formula & space group & system & method & remark & highest phonon wavenumber at q = 0 (without LO–TO splitting) [cm^-1] \\
\hline
C$_3$H$_6$N$_8$ & P-1 & at 0.5 gigapascals & r2SCAN+D3(BJ) & without LO-TO splitting & 3525 \\
Ca2Ni2O5 & P4/mmm & - & DFT-PBEsol & without LO-TO splitting & 601 \\
Al$_8$Co$_2$Ni$_2$W$_3$Ru & Fmmm & - & MACE-MPA-0 (machine-learned potential) & doubtful: it relaxed to a cell whose proportions differ from the given one's by over 8%; without LO-TO splitting & 344 \\
AlGaPSb & P2/m & - & DFT-PBEsol & without LO-TO splitting & 402 \\
tetragonal CHN & - & - & PET-OMat-S+D3(BJ) (machine-learned potential) & without LO-TO splitting & 3126 \\
Ir$_3$Ti$_5$ & Im-3m & - & HSE12s & without LO-TO splitting & 319 \\
FeIr$_4$ & R-3m & - & MACE-MPA-0 (machine-learned potential) & without LO-TO splitting & 240 \\
Ba2SrMoO6 & Fm-3m & - & PET-OMAD-S (machine-learned potential) & without LO-TO splitting & 809 \\
Cu$_4$Ni$_3$Co & P-4m2 & - & DFT-PBEsol & without LO-TO splitting & 286 \\
SnCaTe$_2$ & P4/mmm & - & vdW-DF-cx & without LO-TO splitting & 163 \\
Hg$_4$CdS$_3$Te$_2$ & Imm2 & - & WC & without LO-TO splitting & 281 \\
Rh$_3$BaGe$_2$ & P6/mmm & - & DFT-PBEsol & without LO-TO splitting & 264 \\
MgSnPSb & I212121 & - & PET-OMat-S (machine-learned potential) & without LO-TO splitting & 309 \\
MgB2Te4 & I4/m & - & DFT-PBEsol & without LO-TO splitting & 632 \\
Cd$_5$Se$_4$Te & I4/mmm & - & MACE-MPA-0 (machine-learned potential) & without LO-TO splitting & 144 \\
Sr2SeI2 & R-3m & - & SevenNet-0+D3(BJ) (machine-learned potential) & without LO-TO splitting & 146 \\